Calculated properties

## CN adsorbed on Ir(111) with a precoverage of 7.8 CH nm⁻², A = 1.03 nm²
r2SCAN+rVV10//rev-vdW-DF2 results
remark: the same calculation in rev-vdW-DF2 missed its lab check on clean surfaces
E_form (ref. CH₄(g), NH₃(g), H₂(g)): 2.52 eV
adsorption energy penalty vs. the clean surface (positive = weaker binding): -0.01 eV

## dimerized Si₀.₅Ge₀.₅(100)-2×1 with one H adsorbed at each end of every dimer, reaction Si-H* + Hf(NMe2)4 → Si-Hf(NMe2)3* + HNMe2 (ligand exchange on a hydrogen-ended surface), surface supercell of 1.22 nm²
ωB97M-V//r2SCAN+rVV10 results
remark: not checked against measurements; one random arrangement of the alloy
adsorption energy of the reactant before it reacts (negative values mean binding): -0.81 eV
ΔE_rxn from the separated reactants to the separated products: -0.21 eV
pre-desorption reaction energy, from separated reactants to adsorbed products: -0.59 eV
energy cost of desorbing the gaseous product from the surface: 0.37 eV

## the gas-phase dissociative ionization e⁻ + AlCl3(NHMe2) → AlCl3 + HNMe2⁺ + 2 e⁻
r2SCAN-D4//ωB97X-D3(BJ) results
remark: not checked against measurements
0 K thermochemical limit for the reaction: 9.79 eV

## bare NiSi(010), in the setting Pnma, whose b is the shortest axis, (dimethylamino)trimethylsilane adsorbed, 1.13 nm² cell, gas at 10 Pa
transition-state theory on r2SCAN+rVV10 results
remark: not checked against measurements; the slab has a lower form
log10 of the equilibrium site occupancy (fraction of sites) by the intact molecule at 250 °C, neglecting reactions: -0.9

## SiH3CH2CHCH2 adsorbed on Si-terminated NiSi2(111)
rev-vdW-DF2 results
remark: this method missed its lab check on binding energies
harmonic Gibbs free energy of adsorption at 10 Pa and 200 °C: 0.34 eV
harmonic Gibbs free energy of adsorption at 10 Pa and 300 °C: 0.62 eV
harmonic Gibbs free energy of adsorption at 10 Pa and 400 °C: 0.91 eV

## Hf₂GaSb₃ (P-4m2), cell and coordinates from the r²SCAN meta-GGA
HSE06 + Boltzmann transport with a constant relaxation time results
remark: the same calculation in r2SCAN missed its lab check on Hall coefficients for a constant mean free path; the mean Hall coefficient's sign depends on the scattering that is assumed; so anisotropic that a polycrystal's value can lie far from the mean
low-field Hall coefficient R_0 for H ∥ a at T = 295 K: -4.60 ×10⁻¹⁰ m³/C
low-field ordinary Hall coefficient R_H at 295 K for B ∥ c: -0.630 ×10⁻¹⁰ m³/C
ordinary R_H at 295 K (low-field limit, directional average, negative if electron-like): -3.27 ×10⁻¹⁰ m³/C

## NH₂/NH-terminated β-Si₃N₄(0001) (6.0/6.0 per nm²) after swapping 4.0 NH₂ per nm² for F, reaction NH2(surface) + 1/2 F2(g) → F(surface) + 1/2 N2(g) + H2(g), cell area 1.50 nm²
r2SCAN+rVV10 results
remark: not checked against measurements
mean reaction energy between zero coverage and this coverage: -2.87 eV

## a-InGaZnO₄ obtained at a quenching rate of 270 K ps⁻¹, O atom (of a hydroxyl; neighbours Ga at 1.89 Å (which has 4 O), Zn at 2.00 Å (4 O), In at 2.48 Å (6 O); H at 1.017 Å; 1.02 Å from the defect) at interstitial H (charge +1; as a hydroxyl; nearest metals Zn at 2.4 Å, In at 2.6 Å, Ga at 2.6 Å, In at 2.8 Å and In at 2.9 Å), 1 eV broadening, energies calibrated against the measured ZnO peak
r2SCAN with a full core hole results
remark: such values missed their lab check; a learned potential made the glass
O K-edge absorption onset at a cross section of 0.25 Mb: 533.83 eV
O K-edge XAS centroid (528–548 eV): 539.81 eV
O K-edge XAS peak position (1st of 2 peaks): 537.3 eV
position of the 2nd of 2 oxygen K-edge absorption peaks: 540.0 eV

## Pmn21-HfO₂ (polar orthorhombic) as a freestanding (110) slab 5 cation layers thick, 3.4 × 5.1 × 3.8 Å cell setting, bare surfaces, lateral lattice parameters relaxed, areas from the unrelaxed slab
r2SCAN+rVV10 results
remark: not checked against measurements; the film left that phase as it relaxed, and what it became depends on the search
mean metal–ligand bond distance ⟨d⟩ in metal layer 1 numbered from the surface and averaged over the two faces: 2.153 angstrom
mean metal–ligand bond distance ⟨d⟩ in metal layer 2 numbered from the surface and averaged over the two faces: 2.141 angstrom
mean metal–ligand bond distance ⟨d⟩ in metal layer 3 numbered from the surface and averaged over the two faces: 2.136 angstrom

## HfO₂ film on the GaN(0001) substrate, Ga atom (bonded to 1 H at 1.56 Å and 3 N at 1.97 to 1.99 Å; 0.8 Å into the GaN from the interface at the Ga face (0001) of GaN) in a stack
PBEsol ΔSCF on HSE06 geometries results
remark: atoms' shifts narrowly missed their lab check; one small model of the interface
gallium 2p binding energy minus its average over the interior of the GaN: -0.19 eV
Ga 2p core-level shift in the initial-state approximation, referenced to the mean line inside the GaN: -0.18 eV
final-state contribution to the Ga 2p core-level shift relative to the mean line inside the GaN: -0.01 eV

## Sc adatom on free-standing graphene with a H-passivated six-atom pore (one ring missing), one H on each of the 6 rim atoms
r2SCAN+rVV10 results
remark: this method missed its lab check
binding strength at the deepest site, measured from the isolated atom (positive if bound): 1.90 eV
E_TS (through-sheet penetration, free atom = 0): -0.90 eV
ΔE at the most stable site vs. bulk Sc: 2.30 eV
saddle-point energy for Sc permeation through the sheet, relative to bulk Sc: 3.29 eV
energy at the most stable site relative to an adatom on the pristine sheet: -0.34 eV
E_TS for penetration vs. adatom on the pristine sheet: 0.65 eV

## gas-phase reaction YH3 + H2O → YH2(OH) + H2
PBE0-D3(BJ) results
remark: not checked against measurements
enthalpy of reaction at 298 K: -182.3 kJ/mol
ΔS of reaction at T = 298 K and p = 1 bar: -12 J/(mol K)

## aqueous equilibrium [AsO2(OH)2]⁻ + H3PO4 ⇌ [As(HPO4)(OH)4]⁻, ligand, in any protonation state: phosphate
ωB97M-V/SMD//B3LYP-D4 with no outer waters results
remark: not checked against measurements, and ωB97M-V/SMD's mean absolute error on binding constants is 8.1 log units
log K at 25 °C: 1.5
standard reaction Gibbs energy at 25 °C: -8.7 kJ/mol

## methylated a-SiO₂ representing SiOCH, with surface densities of 2.8 nm⁻² for Si-CH₃ and 1.4 nm⁻² for OH, bis(ethylbenzene)molybdenum adsorbed, in-plane cell area 1.45 nm², pressure of the gas 10 Pa
transition-state theory on optB88-vdW//r2SCAN+rVV10 results
remark: not checked against measurements; one patch of a glass that a learned potential made; the slab may have a lower form
log10 of the equilibrium site occupancy (fraction of sites) by the intact molecule at 250 °C, neglecting reactions: -4.8

## amorphous InGaZnO_x (In/Ga/Zn molar ratio 2/1/2), Ga atom (bonded to 5 O; 4.00 Å from the defect) at an O vacancy (charge 0; the missing O was bonded to 2 In and 2 Zn; nearest metals Zn at 1.6 Å, Zn at 1.7 Å, In at 1.9 Å, In at 2.6 Å and Ga at 3.4 Å)
DFT (r2SCAN) results
remark: not checked against measurements; a learned potential made the glass; with the core hole its sign may differ
initial-state Ga 1s core-level binding energy shift relative to the Ga average in the defect-free film: -0.10 eV
initial-state Ga 1s core-level shift (CLS) from the same atom's binding energy in the pristine structure: -0.09 eV

## Zr(N(CH3)2)2Cp adsorbed on Si-terminated ZrSi2(021) (axes c < a < b)
RPBE//rev-vdW-DF2 results
remark: the same calculation in rev-vdW-DF2 missed its lab check
formation energy taking Zr(s), CH₄(g), NH₃(g) and H₂(g) as the reference states: 9.22 eV

## pair of neutral Li and In atoms in vacuum, most stable electronic state found within the spin-unrestricted approach
scalar-relativistic r2SCAN results
N_α − N_β at R = 0.1 Å: 2
N_α − N_β at R = 0.125 Å: 2
N_α − N_β at R = 0.15 Å: 2
N_α − N_β at R = 0.2 Å: 2
N_α − N_β at R = 0.25 Å: 2
N_α − N_β at R = 0.3 Å: 2

## one Nb atom adsorbed on free-standing monolayer h-BN perforated by a six-atom (one-ring) hole, at its final position after adsorption
r2SCAN+rVV10 results
QTAIM charge of Nb: 1.26 e
Hirshfeld magnetic moment of Nb: 2.26 μ_B
net spin moment: 3 μ_B
closest Nb–N distance: 2.11 angstrom
closest Nb–B distance: 2.33 angstrom

## gas-phase dissociative ionization e⁻ + Mo(iPr)Cl5 → Mo(iPr)Cl4 + Cl⁺ + 2 e⁻
r2SCAN-D4//ωB97X-D3(BJ) results
remark: not checked against measurements
0 K thermochemical limit for the reaction: 14.76 eV

## rock-salt-structured MgO with Mg-site Be substitution (1 in 16 f.u.), R3m phase, no external stress, a ≤ b ≤ c in pseudocubic notation
DFT (PBEsol) results
remark: not checked against measurements
length of lattice vector a: 4.197 angstrom
b: 4.197 angstrom
c-axis lattice constant: 4.197 angstrom
cell volume per formula unit: 18.48 Å³
largest departure of a unit-cell angle from 90°: 0.2 deg

## transition state 3 for aqueous-phase rupture of the Si–N bond by OH⁻ in a Si(OH)₃-NHSiH₃ cluster representing silicon nitride, 3 further explicit waters, etchant at 1 mol/L, associative path; at this point: Si-N breaks
ωB97M-V/SMD//B3LYP-D4 results
Wiberg bond index (WBI) for the Si-N bond to the departing group: 0.25
IAO-derived charge of the silicon center: 1.87 e
IAO charge on the leaving N: -0.97 e

## Lu-substituted wurtzite Al₀.₆₇Sc₀.₃₃N (2.08% cation-site substitution), stress-free, Al₃₁Sc₁₆LuN₄₈ SQS supercell, one configuration
hybrid DFT (HSE06) results
remark: the same calculation in r2SCAN+rVV10 missed its lab check
in-plane optical dielectric constant (perpendicular to c): 4.78
high-frequency relative permittivity ε_∞ along c: 4.99

## amorphous In-Zn oxide (In:Zn = 1:3), O atom (bonded to 3 Zn; to 4 Zn without the defect; 1.49 Å from the defect) at interstitial H (charge -1; as a hydroxyl; nearest metals Zn at 2.3 Å, Zn at 2.3 Å, Zn at 2.4 Å, Zn at 2.5 Å and Zn at 2.7 Å)
LAK on r2SCAN geometries results
remark: such values missed their lab check; a learned potential made the glass; it may ionize in a larger cell; metals trap two of the electrons, and in HSE06 such forms are almost never as stable as charge +1; includes a lasting rearrangement of the glass
¹⁷O NMR quadrupolar coupling parameter C_Q: 2.93 MHz

## TDMAHf on a bare rhodium (111) surface, molecular adsorption, coverage 1.01 nm⁻²
vdW-DF2 results
shortest bond from adsorbate Hf to surface Rh: 2.90 angstrom

## W(110)-(2×1)-O (0.5 ML, threefold hollow sites), butanethiol adsorbed, in-plane cell area 1.13 nm², pressure of the gas 10 Pa
transition-state theory on optB88-vdW//r2SCAN+rVV10 results
remark: not checked against measurements
log10 of the equilibrium site occupancy (fraction of sites) by the intact molecule at 250 °C, neglecting reactions: -1.5

## the reaction Al(CH3)F2* → Al(CH3)F* + F* on Mo(111)
RPBE//rev-vdW-DF2 results
activation energy from the adsorbed reactant: 0.72 eV
TS energy vs. gas-phase reactant: -1.42 eV

## the reaction cyclo[C(O)CH2CH2CHCHCH2CH2CH]* → cyclo[C(O)CH2CHCHCHCH2CH2CH]* + H* on Cu(111)
RPBE//rev-vdW-DF2 results
remark: not checked against measurements
reaction energy with each species adsorbed separately: 0.80 eV

## O on an outer site of N in free-standing monolayer WSi2N4
hybrid DFT (HSE06) results
stable defect charge q (E_F = midgap): 1 e
most positive stable charge state: 1 e
lowest thermodynamically stable charge state: -1 e

## self-standing TiO₂(100) film of 6 cationic layers derived from the bulk brookite structure, orientation referred to a 9.2 Å × 5.4 Å × 5.1 Å cell, in-plane strain ε_xx = ε_yy = +2%, uncovered faces
HSE06 on r2SCAN+rVV10 geometries results
remark: this method missed its lab check; the k-mesh can miss a band edge
mean bulk-based ionization potential (IP) of the top and bottom surfaces: 8.80 eV

## cluster of 3 Zn atoms on the bare (0001) surface of α-Al₂O₃, minimum-energy surface-parallel geometry
r2SCAN+rVV10 results
remark: the flat form isn't level
closest Zn···Zn contact within the cluster: 2.50 angstrom
distance to the nearest surface O atom: 2.04 angstrom
Q_Bader of the cluster: 0.15 e
net spin magnetization of the cluster by Hirshfeld partitioning: 0.0 μ_B
adhesion energy relative to the free cluster frozen in its supported geometry (positive = bound): 1.82 eV

## O₂ adsorbed on a bare Cu₂O(111) slab, molecular adsorption, coverage 0.81 nm⁻²
RPBE-D3//r2SCAN+rVV10 results
remark: not checked against measurements
adsorbate binding energy E_b (more negative = stronger binding): -0.34 eV

## gas-phase reaction Rh(acac)(C2H4)2 + H2 → RhH(C2H4)2 + Hacac, acac: acetylacetonato
ωB97M-V//PBE0-D3(BJ) results
remark: not checked against measurements; the saddle lies below the separated products; oxidative addition wasn't searched
enthalpy of activation at 298 K (one step, relative to separated reactants): 121.2 kJ/mol
apparent Gibbs free energy barrier of the single step at 298 K and 1 bar, relative to infinitely separated reactants: 149 kJ/mol
apparent Gibbs free energy barrier of the single step at 500 K and 1 bar, relative to infinitely separated reactants: 170 kJ/mol
apparent Gibbs free energy barrier of the single step at 700 K and 1 bar, relative to infinitely separated reactants: 193 kJ/mol